{"compound": "NbRh4Zn3", "space_group": "#123", "method": "DFT (r2SCAN)", "interband ε2 (3 eV)": 24, "interband ε2 (5 eV)": 8.8}
{"compound": "Rb2Zn3ScF12", "space_group": "R-3m", "method": "DFT (r2SCAN)", "interband ε2 (0.5 eV)": 8.4, "interband ε2 (0.75 eV)": 1.5, "interband ε2 (1 eV)": 0.14, "interband ε2 (1.25 eV)": 0.18, "interband ε2 (1.5 eV)": 0.39, "interband ε2 (2 eV)": 0.56}
{"compound": "Ba2Ga2Sn3", "space_group": "#12", "method": "DFT (r2SCAN)", "interband ε2 (3 eV)": 14, "interband ε2 (5 eV)": 6.2}
{"compound": "BaZn2In9", "space_group": "#191", "method": "DFT (r2SCAN)", "interband ε2 (0.5 eV)": 122, "interband ε2 (0.75 eV)": 83, "interband ε2 (1 eV)": 74, "interband ε2 (1.25 eV)": 53, "interband ε2 (1.5 eV)": 46, "interband ε2 (2 eV)": 25}
{"compound": "Sr3Cu2In9", "space_group": "#71", "method": "DFT (r2SCAN)", "interband ε2 (3 eV)": 13, "interband ε2 (5 eV)": 4.4}
{"compound": "Ba2Pd4ZnGe3", "space_group": "#115", "method": "DFT (r2SCAN)", "interband ε2 (0.5 eV)": 73, "interband ε2 (0.75 eV)": 51, "interband ε2 (1 eV)": 32, "interband ε2 (1.25 eV)": 21, "interband ε2 (1.5 eV)": 18, "interband ε2 (2 eV)": 13}
{"compound": "Ti3Ir2Cu", "space_group": "Cmmm", "method": "DFT (r2SCAN)", "interband ε2 (3 eV)": 17, "interband ε2 (5 eV)": 13}
{"compound": "VFe2Ni", "space_group": "#123", "method": "DFT (r2SCAN)", "interband ε2 (0.5 eV)": 59, "interband ε2 (0.75 eV)": 34, "interband ε2 (1 eV)": 26, "interband ε2 (1.25 eV)": 26, "interband ε2 (1.5 eV)": 35, "interband ε2 (2 eV)": 44}
{"compound": "Mn3Co", "space_group": "Cmcm", "method": "DFT (r2SCAN)", "interband ε2 (0.5 eV)": 32, "interband ε2 (0.75 eV)": 29, "interband ε2 (1 eV)": 33, "interband ε2 (1.25 eV)": 32, "interband ε2 (1.5 eV)": 25, "interband ε2 (2 eV)": 26}
{"compound": "Pd6Cu2Al", "space_group": "Fmmm", "method": "DFT (r2SCAN)", "interband ε2 (0.5 eV)": 36, "interband ε2 (0.75 eV)": 30, "interband ε2 (1 eV)": 29, "interband ε2 (1.25 eV)": 27, "interband ε2 (1.5 eV)": 24, "interband ε2 (2 eV)": 16}
{"compound": "Sc3PtAg2", "space_group": "#65", "method": "DFT (r2SCAN)", "interband ε2 (3 eV)": 7.1, "interband ε2 (5 eV)": 8.3}
{"compound": "CaTi2N3", "space_group": "#71", "method": "DFT (r2SCAN)", "interband ε2 (0.5 eV)": 5.9, "interband ε2 (0.75 eV)": 9.3, "interband ε2 (1 eV)": 12, "interband ε2 (1.25 eV)": 8.0, "interband ε2 (1.5 eV)": 8.1, "interband ε2 (2 eV)": 4.9}
{"compound": "Ba2Ag3AlGe4", "space_group": "#115", "method": "DFT (r2SCAN)", "interband ε2 (0.5 eV)": 55, "interband ε2 (0.75 eV)": 26, "interband ε2 (1 eV)": 16, "interband ε2 (1.25 eV)": 10, "interband ε2 (1.5 eV)": 10, "interband ε2 (2 eV)": 12}
{"compound": "LaSc4Pd5", "space_group": "#123", "method": "DFT (r2SCAN)", "interband ε2 (3 eV)": 5.8, "interband ε2 (5 eV)": 12}
{"compound": "SrPd5Sn2", "space_group": "Immm", "method": "DFT (r2SCAN)", "interband ε2 (3 eV)": 7.5, "interband ε2 (5 eV)": 4.7}
{"compound": "Ca2NiCu3Ga4", "space_group": "#115", "method": "DFT (r2SCAN)", "interband ε2 (0.5 eV)": 84, "interband ε2 (0.75 eV)": 56, "interband ε2 (1 eV)": 34, "interband ε2 (1.25 eV)": 25, "interband ε2 (1.5 eV)": 18, "interband ε2 (2 eV)": 14}
{"compound": "YZn2Al3", "space_group": "#12", "method": "DFT (r2SCAN)", "interband ε2 (0.5 eV)": 77, "interband ε2 (0.75 eV)": 59, "interband ε2 (1 eV)": 53, "interband ε2 (1.25 eV)": 51, "interband ε2 (1.5 eV)": 43, "interband ε2 (2 eV)": 33}
{"compound": "Sr2Cu4SnSb3", "space_group": "#115", "method": "DFT (r2SCAN)", "interband ε2 (3 eV)": 17, "interband ε2 (5 eV)": 6.5}
{"compound": "Ca3MgAl", "space_group": "#221", "method": "DFT (r2SCAN)", "interband ε2 (3 eV)": 5.6, "interband ε2 (5 eV)": 2.3}
{"compound": "Ra2LuPoO6", "space_group": "Fm-3m", "method": "DFT (r2SCAN)", "interband ε2 (3 eV)": 0.48, "interband ε2 (5 eV)": 0.74}
{"compound": "CaRh2Zn4", "space_group": "P42/mnm", "method": "DFT (r2SCAN)", "interband ε2 (0.5 eV)": 50, "interband ε2 (0.75 eV)": 38, "interband ε2 (1 eV)": 32, "interband ε2 (1.25 eV)": 26, "interband ε2 (1.5 eV)": 23, "interband ε2 (2 eV)": 15}
{"compound": "Mg2Cu2In", "space_group": "#12", "method": "DFT (r2SCAN)", "interband ε2 (0.5 eV)": 36, "interband ε2 (0.75 eV)": 67, "interband ε2 (1 eV)": 48, "interband ε2 (1.25 eV)": 27, "interband ε2 (1.5 eV)": 13, "interband ε2 (2 eV)": 17}
{"compound": "Ti10PtSb5", "space_group": "#97", "method": "DFT (r2SCAN)", "interband ε2 (3 eV)": 14, "interband ε2 (5 eV)": 11}
{"compound": "Ti5Bi", "space_group": "P-62m", "method": "DFT (r2SCAN)", "interband ε2 (3 eV)": 17, "interband ε2 (5 eV)": 8.3}